Computed values

- Cl₄SSc₄Se₃ (Fmm2, orthorhombic), (001) in-plane biaxial strain of +2%: LDA calculated smallest valence-to-conduction band gap at the same k-point 1.552 eV
- BaCa₂Sb₂ (P3̄m1, trigonal): PBEsol volume per atom 37.6 Å³/atom
- F₆SrV (R3̄m, rhombohedral): PBEsol volume per atom 12.6 Å³/atom
- ordered Y₂Al₀.₅Ga₀.₅N₃ (C2/m, monoclinic): TASK direction-averaged hole mass m_h (harmonic mean) 0.580 m_e
- InPt₂Sr₂ (Immm, orthorhombic): rev-vdW-DF2 DOS within ~0.2 eV of E_F 0.568 states/eV per atom
- Hf₃Pt₈Ta (Immm, orthorhombic): MACE-MPA-0 (machine-learned potential) Debye characteristic temperature from elastic data 230.1 K
- Au₂GeMnS₄ (I4̄, tetragonal): r2SCAN m_e* 0.16 m_e
- Ga₂NP (P4/mmm, tetragonal), (001) in-plane biaxial strain of -2.4%: HSE06 calculated electronic band gap 0.00 eV
- Ti6Ga2As (P-62m): PBEsol B_0 137 GPa
- ordered In₀.₂Al₀.₈As₀.₆P₀.₄ (Imm2, orthorhombic): r2SCAN volume per atom 22.9 Å³/atom
- TiRh5 (Cmmm), -2% uniaxial strain along [001]: HSE06 calculated electronic band gap 0.00 eV
- Sb2O2S (C2/c): PBEsol (remark: doubtful) static k value 134.3
- V4ReCu3As4 (I4mm): PBEsol E_form -0.21 eV per atom
- MgSe (P42/mnm): r2SCAN calculated electronic band gap 3.29 eV [experiment: MgSe (zincblende, F-43m): band gap = 4.0 eV]
- GeSi₂ (P3̄m1, trigonal), 0.5 GPa: SCAN volume per atom 20.8 Å³/atom
- HfNbPd₄ (Pmmm, orthorhombic), lattice parameters set to TaNbPd₄ values: PBEsol intrinsic resistivity at 300 K 14.5 μΩ cm